DFT results

the TS2 structure on the Mo–O cleavage pathway of MoO₂(OH)-OMoO₂OH (a molecular model of MoO₃) reacting with H₃PO₄ in water (4 further explicit waters, etchant at 1 mol/L, a path on which the metal first binds the new group; at this point: H transfer) was studied in B3LYP-D4/C-PCM, where its d(Mo–O) for the bond to the leaving group equals 2.262 Å and its imaginary-mode frequency νi (magnitude) equals 631 cm⁻¹.

Within B3LYP-D4/C-PCM, the transition structure of aqueous-phase Mo-O bond cleavage in MoO₂(OH)-OMoO₂OH, a cluster representing MoO₃, by OH⁻ (1 further explicit water, etchant at 1 mol/L, hydrolysis; at this point: Mo-O breaks) is found to have a d(Mo–O) for the bond to the leaving group of 2.863 Å and an imaginary-mode frequency νi (magnitude) of 64 cm⁻¹.

the transition state of the gas-phase ligand exchange MoO2(acac)2 + AlCl3 → MoO2(acac)Cl + Al(acac)Cl2 (singlet path; acac: acetylacetonate) was studied in ωB97X-D3(BJ), where its r_Mo–O (breaking bond) equals 2.66 Å, its Mayer bond index of the breaking Mo···O bond equals 0.11, its r_Al–Cl (breaking bond) equals 3.05 Å, its Mayer bond index of the breaking Al···Cl bond equals 0.11, its forming Mo–Cl bond length equals 2.34 Å and its Mo–Cl Mayer bond order (forming bond) equals 0.93.